Computed values

crystal	symmetry	theory	result
triclinic CsGeTaS5	P-1	r2SCAN+SOC	valence-band spin splitting 0.00 meV; VB spin-splitting coefficient α 0.00 eV Å; SOC-induced conduction-band spin splitting 0.00 meV; linear spin-splitting coefficient of the conduction band 0.00 eV Å
tetragonal TlZrTaO6	P42nm	r2SCAN	electron mass m* in the basal (ab) plane 1.0 mₑ; me*[001] 0.64 mₑ
SrTcF6	R-3	r2SCAN	hull distance 0.0 meV/atom; cohesive energy 4.84 eV per atom; mass density 4.81 g/cm3
monoclinic Cu2HfTe2Se	C2/m	r2SCAN shifted to the HSE06 gap	calculated onset–gap separation (E_onset − E_gap) 0.34 eV; E_onset (direct absorption, α = 10/μm) 1.69 eV; direct contribution to the absorption coefficient at 589 nm 22 per μm; maximum theoretical PV efficiency for a 0.5-micrometer-thick absorber (direct absorption only) 13.6 %
FePd2	I4/mmm	r2SCAN	Fe 3d orbital occupancy per atom 6.4; EF-referenced center of mass of the occupied Fe 3d partial DOS -3.95 eV; Pd 4d orbital occupancy per atom 9.4; EF-referenced center of mass of the occupied Pd 4d partial DOS -3.10 eV
hexagonal Hf2BiP	P63/mmc	r2SCAN	nearest-neighbour Hf–P distance 2.57 Å; nearest-neighbour Hf–Bi distance 3.00 Å
YInGa2S6	C2/c	r2SCAN	bulk modulus divided by modulus of rigidity 2.42; vl 5.19 km s⁻¹; transverse acoustic velocity 2.68 km s⁻¹; average sound velocity 3.00 km s⁻¹; T_Debye 315 K; minimum lattice thermal conductivity κ_min 0.73 W/(m·K)
triclinic (N2H5)4(P4O12)	P-1	r2SCAN+rVV10	pressure derivative of the band gap 31.3 meV/GPa; calculated ∂Eg/∂(ln V) -0.77 eV; calculated direct band gap deformation potential ∂Eg,dir/∂ln V -0.77 eV; hydrostatic bulk modulus 24.7 GPa